First-principles data

DFT (r2SCAN) run on BiInO3 (bismuth indium oxide) (space group C2/c), (110) facet, terminated by a half layer of In over O finished: vertical relaxation of surface indium (negative towards the centre of the slab) = -0.57 Å